orthorhombic HfO3Sr [Pnma, no. 62], temperature: 600 by HSE → lattice thermal conductivity in its best direction at 600 K by the Boltzmann equation in HSE06 2.48 W/(m K), mean lattice thermal conductivity with one isotope of each element at 600 K by the Boltzmann equation in HSE06 2.47 W/(m K), share of the heat-carrying phonons' scattering that is by four-phonon collisions at 600 K by the Boltzmann equation in HSE06 18.0 %, free path beyond which half of the heat is carried at 600 K by the Boltzmann equation in HSE06 6.7 nm, lattice thermal conductivity along a at 600 K by the Boltzmann equation in HSE06 2.45 W/(m K), lattice thermal conductivity along b at 600 K by the Boltzmann equation in HSE06 2.48 W/(m K)
CrO5Ti2 [P-1, no. 2], temperature: 600 by HSE (remark: without scattering by spins) → lattice thermal conductivity in its best direction at 600 K by the Boltzmann equation in HSE06 7.42 W/(m K), mean lattice thermal conductivity with one isotope of each element at 600 K by the Boltzmann equation in HSE06 6.72 W/(m K), lattice thermal conductivity along a at 600 K by the Boltzmann equation in HSE06 7.04 W/(m K), lattice thermal conductivity along b at 600 K by the Boltzmann equation in HSE06 6.64 W/(m K), lattice thermal conductivity along c at 600 K by the Boltzmann equation in HSE06 6.75 W/(m K)
O4Sm2Sr [Fd-3m, no. 227], temperature: 600 by HSE → lattice thermal conductivity in its best direction at 600 K by the Boltzmann equation in HSE06 5.59 W/(m K), mean lattice thermal conductivity with one isotope of each element at 600 K by the Boltzmann equation in HSE06 5.63 W/(m K), share of the heat-carrying phonons' scattering that is by four-phonon collisions at 600 K by the Boltzmann equation in HSE06 8.0 %, free path beyond which half of the heat is carried at 600 K by the Boltzmann equation in HSE06 60.3 nm, lattice thermal conductivity along a at 600 K by the Boltzmann equation in HSE06 5.59 W/(m K), lattice thermal conductivity along b at 600 K by the Boltzmann equation in HSE06 5.59 W/(m K)